crystal & symmetry & case & method & result \\
\hline
Na₃Nb₃O₆(BO₃)₂ & P6̄2m, hexagonal & - & an independent-particle absorption spectrum (r²SCAN, shifted to HSE06's gap) & 589 nm birefringence 0.081; real part of the complex refractive index at 589 nm 2.05; calculated absorption onset relative to the band gap 0.78 eV \\
Si₃Cl₄F₄ & P1, triclinic & - & an independent-particle absorption spectrum (r²SCAN+rVV10, shifted to HSE06's gap) & 589 nm birefringence 0.226; real part of the complex refractive index at 589 nm 1.76; calculated absorption onset relative to the band gap 0.03 eV \\
RbCuZnI₆ & P2, monoclinic & - & an independent-particle absorption spectrum (r²SCAN+rVV10, shifted to HSE06's gap) & 589 nm birefringence 0.479; calculated absorption onset relative to the band gap 0.09 eV \\
Ga4Si3O8 & P-1 & - & an independent-particle absorption spectrum (r²SCAN, shifted to HSE06's gap) & 589 nm birefringence 1.084; real part of the complex refractive index at 589 nm 1.99; calculated absorption onset relative to the band gap 0.17 eV \\
2H-CuAlO2 & P63/mmc & - & an independent-particle absorption spectrum (r²SCAN+rVV10, shifted to HSE06's gap) & 589 nm birefringence 0.378; real part of the complex refractive index at 589 nm 2.26; calculated absorption onset relative to the band gap 0.40 eV \\
TaO(PO₄) & Pnma, orthorhombic & - & an independent-particle absorption spectrum (r²SCAN, shifted to HSE06's gap) & 589 nm birefringence 0.059; real part of the complex refractive index at 589 nm 1.83; calculated absorption onset relative to the band gap 0.04 eV \\
Sr5Hg7Ti12O36 & Immm & - & an independent-particle absorption spectrum (r²SCAN, shifted to HSE06's gap) & 589 nm birefringence 0.038; real part of the complex refractive index at 589 nm 2.59; calculated absorption onset relative to the band gap 0.14 eV \\
Sn₂OF₂ & C2/m, monoclinic & - & an independent-particle absorption spectrum (r²SCAN, shifted to HSE06's gap) & 589 nm birefringence 0.211; real part of the complex refractive index at 589 nm 2.15; calculated absorption onset relative to the band gap 0.12 eV \\
TiSnO₃ & P3̄1m, trigonal & - & an independent-particle absorption spectrum (r²SCAN, shifted to HSE06's gap) & 589 nm birefringence 0.126; real part of the complex refractive index at 589 nm 2.00; calculated absorption onset relative to the band gap 0.39 eV \\
Li₂B₂S₅ & Cmcm, orthorhombic & - & an independent-particle absorption spectrum (r²SCAN, shifted to HSE06's gap) & 589 nm birefringence 0.478; real part of the complex refractive index at 589 nm 2.13; calculated absorption onset relative to the band gap 0.19 eV \\
GaTeI & Pnnm, orthorhombic & gap: own, wavelength: 589, thickness: 500 & r²SCAN+rVV10 & 589 nm birefringence 0.543 \\